| formula | case | functional | remark | reaction energy of the ligand's uptake [eV] |
|---|---|---|---|---|
| fluorinated monoclinic ZrO₂(1̄11) surface at a F coverage of 18.0 nm⁻² | reaction Zr* + F* + H(Me2amd)(g) → Zr(Me2amd)* + HF(g) (Me2amd = N,N'-dimethylacetamidinate) at a top Zr atom (originally bonded to 6 F; already out on the surface, 6.4 Å from its lattice site), reconstructed surface, 1.33 nm² cell | HSE06-D3(BJ)//r2SCAN+rVV10 | not checked against measurements; includes a rearrangement of the surface; the surface has many rebuilt forms, and lower ones may exist; the surface is metastable, as it has a lower form | -0.34 |